Calculated properties

crystal, symmetry, system, functional, remark, result
hexagonal Cr2AlB, P63/mmc, +1.6% [11-20] uniaxial strain, DFT-PBEsol, -, electronic DOS in a window of about ±0.2 eV centered on the Fermi energy 0.874 states/eV per atom; elastic strain energy 2.132 meV per atom; axial stress under uniaxial loading (tensile positive) 3.915 GPa
hexagonal Sc2CSb, P63/mmc, lattice fixed to that of Ti2CSb, DFT-r2SCAN, -, electronic DOS in a window of about ±0.2 eV centered on the Fermi energy 0.237 states/eV per atom
trigonal InMnVBr6, P312, -, DFT-PBEsol, -, electronic DOS in a window of about ±0.2 eV centered on the Fermi energy 0.631 states/eV per atom; spin polarization near the Fermi level 99.97 %; max. atomic spin moment ms 4.358 Bohr magnetons
NaRb4NBr2, R-3m, -, DFT-PBEsol, -, electronic DOS in a window of about ±0.2 eV centered on the Fermi energy 0.628 states/eV per atom
cubic MgPd2Ga, Fm-3m, -, r2SCAN-L, -, electronic DOS in a window of about ±0.2 eV centered on the Fermi energy 0.396 states/eV per atom; mean magnitude of the group velocity on the Fermi surface 8.650 10⁵ m/s
ZrTiAu, I4mm, on the lattice of ZrTiPd, DFT-PBEsol, "doubtful: the average over energy may be far from the value at the Fermi level itself, and can even change the other way", electronic DOS in a window of about ±0.2 eV centered on the Fermi energy 0.684 states/eV per atom
trigonal LuZr3In2, P-3m1, lattice fixed to that of HfZr3In2, DFT-r2SCAN, -, electronic DOS in a window of about ±0.2 eV centered on the Fermi energy 0.834 states/eV per atom
hexagonal VFeSb, P63/mmc, +3% [1-100] uniaxial strain, DFT-HSE06, -, electronic DOS in a window of about ±0.2 eV centered on the Fermi energy 0.336 states/eV per atom
tetragonal TaAg, P4/mmm, -, r2SCAN+SOC, -, electronic DOS in a window of about ±0.2 eV centered on the Fermi energy 0.830 states/eV per atom
CuAl2-type In2Cu, -, -, DFT-r2SCAN, -, electronic DOS in a window of about ±0.2 eV centered on the Fermi energy 0.371 states/eV per atom
cubic VCu3, Fm-3m, -, DFT-PBEsol, -, electronic DOS in a window of about ±0.2 eV centered on the Fermi energy 0.547 states/eV per atom; mean magnitude of the group velocity on the Fermi surface 2.786 10⁵ m/s
tetragonal TiNbAs, P4/nmm, lattice fixed to that of ScNbAs, DFT-r2SCAN, -, "electronic DOS in a window of about ±0.2 eV centered on the Fermi energy 0.723 states/eV per atom; intraband plasma frequency ωp (isotropic average) 3.607 eV; bare in-plane plasma frequency ωp,ab 3.981 eV; intraband plasma frequency ωp (E ∥ c) 2.708 eV; directionally averaged resistivity–mean free path product 15.16 10⁻¹⁶ Ω m²; resistivity–mean free path product in the basal plane 13.57 10⁻¹⁶ Ω m²"